Calculated properties

Compound	Case	Functional	Remark	Result
reaction Hf(MeCp)(NH)* + H* → Hf(NH)* + MeCpH* on Hf/N-terminated HfN(100)	MeCpH: 1-methylcyclopentadiene	RPBE//rev-vdW-DF2	this method puts whole depositions too far uphill	reaction energy at infinite separation of the adsorbed species 2.03 eV
interstitial H near the interface of pseudomorphic Si on Si0.75Ge0.25(001)	6.8 Å into Si from interface 1, 2 Si bonds at q = +1, 1 Si bonds at q = -1	TASK	one site in one model; shallow levels aren't counted; its depth differs with its charge	stable charge state at the VBM of Si$_{0.75}$Ge$_{0.25}$ 1 e; favored charge state under n-type-limit conditions, E$_F$ = E$_C$ of Si$_{0.75}$Ge$_{0.25}$ -1 e